First-principles data

Within DFT (PBEsol), monoclinic Cd3Hg2ZnTe6 (Cm) (biaxially strained by +3% in the (001) plane, cell otherwise fixed) is found to have a strain-induced change in total energy of 16.06 meV atom⁻¹ and an average of the two in-plane principal stresses (tension taken as positive) of 2.515 GPa. Within DFT (PBEsol), trigonal CdZnO2 (P3m1) (+0.5% [1-100] uniaxial strain) is found to have a strain-induced change in total energy of 0.059 meV atom⁻¹ and a uniaxial stress (+ tensile, − compressive) of 0.360 GPa. Within DFT (r2SCAN), CsCl-type CoSi (Pm-3m) ((001) in-plane biaxial strain of -3%) (remark: doubtful) is found to have a strain-induced change in total energy of 11.83 meV atom⁻¹ and an average of the two in-plane principal stresses (tension taken as positive) of -2.866 GPa. Within SevenNet-0 (machine-learned potential), orthorhombic InAl2As3 (Imm2) (+2% [001] uniaxial strain, lateral dimensions fixed) is found to have a strain-induced change in total energy of 2.589 meV atom⁻¹ and a uniaxial stress (+ tensile, − compressive) of 1.625 GPa. Within SevenNet-0 (machine-learned potential), trigonal Ag7Ga2 (P-3m1) (+2% [0001] uniaxial strain) is found to have a strain-induced change in total energy of 1.202 meV atom⁻¹ and a uniaxial stress (+ tensile, − compressive) of 1.045 GPa. Within PET-OMat-S (machine-learned potential), monoclinic CoNiCu4Al4 (Cm) (-0.5% [001] uniaxial strain) is found to have a strain-induced change in total energy of 0.102 meV atom⁻¹ and a uniaxial stress (+ tensile, − compressive) of -0.497 GPa. cyclohexasulfur (S) ((11-20) in-plane biaxial strain of -1.5%) was studied in PET-MAD-S 1.6+D3(BJ) (machine-learned potential), where its strain-induced change in total energy equals 0.636 meV atom⁻¹ and its average of the two in-plane principal stresses (tension taken as positive) equals -0.323 GPa. Within MACE-MPA-0+D3(BJ) (machine-learned potential), orthorhombic SeO2 (Pmc21) ((100) in-plane biaxial strain of +0.75%) is found to have a strain-induced change in total energy of 0.239 meV atom⁻¹ and an average of the two in-plane principal stresses (tension taken as positive) of 0.331 GPa.